Calculated properties

With HSE06 on r2SCAN geometries, we obtain for an O atom (bonded to 2 In and 1 Ga; 2.91 Å from the defect) at interstitial H (charge +1; as a hydroxyl; nearest metals In at 2.6 Å, In at 2.6 Å, Ga at 2.8 Å, Zn at 3.4 Å and In at 3.5 Å) in amorphous InGaZnO4 with a low mass density of 4.75 g cm⁻³ (remark: such values missed their lab check; a learned potential made the glass) a ¹⁷O NMR quadrupolar coupling parameter C_Q of 5.46 MHz.